[r2SCAN ΔSCF on HSE06 geometries] Al2O3/SiO2 on Si(001), O atom (bonded to 2 Si at 1.62 to 1.64 Å with an angle of 157°; 1.6 Å from the defect's centre; 0.1 Å into the Si from the Si/SiO2 interface at the channel's upper face) at a Si dangling bond (backed by two Si and one O) (charge 0; spin moment 1 μB; 0.6 Å into the Si from the Si/SiO2 interface at the channel's upper face) in a stack (remark: atoms' shifts narrowly missed their lab check; one small model of the interface; the mean of any spin-split line): E_B(O 1s, with defect) − E_B(O 1s, same atom without defect) = -0.09 eV
[HSE06 ΔSCF on r2SCAN geometries] amorphous form of InGaZnO4, O atom (neighbours Ga at 1.85 Å (which has 3 O), Zn at 1.87 Å (4 O), In at 2.05 Å (5 O); 3.52 Å from the defect) at an O vacancy holding one H (charge -1; as H on metal; the missing O was bonded to 1 In, 2 Ga and 1 Zn; nearest metals Zn at 1.9 Å, Ga at 1.9 Å, In at 2.5 Å, Ga at 2.9 Å and Ga at 3.1 Å) (remark: not checked against measurements; a learned potential made the glass; it may ionize in a larger cell; metals trap two of the electrons, and in HSE06 such forms are almost never as stable as charge +1; includes a lasting rearrangement of the glass; without the cell's charged background, about 0.2 eV higher per unit of positive charge): ΔBE(O 1s) relative to the O mean in the defect-free film = -0.56 eV